{"formula": "4H-SiC", "case": "defect pair of the fluorine interstitial and carbon-site sulfur, 4H polytype, charge +1, on the C site with 4 Si at 1.88 to 1.90 Å, atom: S with 4 Si at 2.10 to 2.25 Å and 1 F at 2.23 Å, part of the defect", "xc": "PBEsol ΔSCF on r²SCAN geometries", "remark": "such values missed their lab check, which had only other elements", "S 2p core-level binding energy shift relative to substitutional S on the C site in charge state +2 [eV]": -0.59}
{"formula": "amorphous Al2O3 on single-layer MoS2", "case": "S atom (bonded to 3 Mo at 2.38 to 2.39 Å; 3.1 Å from the defect's centre; 1.6 Å into the monolayer MoS2 from the interface) at S on O's site (charge 0; 1.0 Å into the amorphous Al2O3 from the interface) in a stack", "xc": "PBEsol ΔSCF on HSE06+D3(BJ) geometries", "remark": "atoms' shifts narrowly missed their lab check; one small model of the interface", "S 2p binding energy shift with respect to the same atom without the defect [eV]": -0.08, "S 2p ΔBE, initial-state part (with defect minus without, same atom) [eV]": -0.07, "S 2p chemical shift due to final-state effects, relative to the same atom in the defect-free system [eV]": -0.01}
{"formula": "wurtzite AlN", "sg": "P63mc, #186", "case": "defect pair of nitrogen-site sulfur and nitrogen-site carbon, charge 0, atom: S with 4 Al at 2.20 to 2.23 Å, part of the defect", "xc": "HSE06 ΔSCF on r²SCAN geometries", "remark": "such values missed their lab check, which had only other elements", "S 2p core-level binding energy shift relative to substitutional S on the N site in charge state +1 [eV]": -0.62}
{"formula": "monoclinic HfO2", "sg": "P21/c, #14", "case": "defect pair of the copper interstitial and oxygen-site sulfur, charge +1, on the O site with 3 Hf at 2.04 to 2.14 Å, atom: S with 1 Cu at 2.20 Å, 5 Hf at 2.41 to 3.16 Å and 5 O at 2.66 to 2.85 Å, part of the defect", "xc": "r²SCAN ΔSCF", "remark": "such values missed their lab check, which had only other elements", "S 2p core-level binding energy shift relative to substitutional S on the O site in charge state 0 [eV]": 0.78, "initial-state term of ΔE_B(S 2p) (reference: S on the O site, defect charge 0) [eV]": 0.84, "final-state screening term in ΔE_B(S 2p) relative to S_O(q = 0) [eV]": -0.06}